{"formula": "a-SiO2 with 4.1 surface OH sites per nm²", "case": "band of the Si-O stretch of OH bonded to Si (mixed with the bend of OH bonded to Si; the higher in wavenumber of 2 such; one mode per cell) at the reacting site after the step O-H* + SiMe3Cl → O-SiMe3* + HCl, cell area 1.5 nm²", "xc": "r2SCAN+rVV10", "remark": "not checked against measurements; one small patch, and a learned potential made the glass; the product may have lower forms", "infrared band strength per cell for out-of-plane polarisation [km/mol]": 130}
{"formula": "β-Si3N4(0001) with 6.0 NH2 and 6.0 NH per nm²", "case": "band of the scissor of NH2 bonded to two Si (one mode per cell) at the reacting site after the step N-H* + MoF6 → N-MoF5* + HF, 1.5 nm² cell", "xc": "DFT (PBEsol)", "remark": "not checked against measurements; the product may have lower forms", "infrared band strength per cell for out-of-plane polarisation [km/mol]": 11}
{"formula": "otherwise H-terminated Si(110)", "case": "band of the bend of SiH bonded to Ge (mixed with the bend of SiH bonded to three Si; one mode per cell) at the reacting site after the step SiH3* → SiH* + H2(g) (at two bonded surface atoms (Ge-SiH3 and Ge-H)), cell area 1.3 nm²", "xc": "DFT (PBEsol)", "remark": "not checked against measurements; the product may have lower forms; rough, from few k-points", "I_IR per cell (in-plane, x + y) [km/mol]": 110}
{"formula": "OH-covered monoclinic HfO2(-111) (2.3 terminal OH nm⁻², 2.3 bridging OH nm⁻²)", "case": "band of the skeletal bend at W bonded to five F and two O (mixed with the Hf-F stretch of F bonded to Hf and W; skeletal bend at Hf bonded to F and six O; the 2nd highest in wavenumber of 3 such; 3 modes per cell) at the reacting site after the step O-H* + WF6 → O-WF5* + HF, cell area 1.3 nm²", "xc": "DFT (PBEsol)", "remark": "not checked against measurements; the product may have lower forms; less sure, as it couples to atoms that were held; rough, from few k-points", "I_IR per cell (in-plane, x + y) [km/mol]": 460}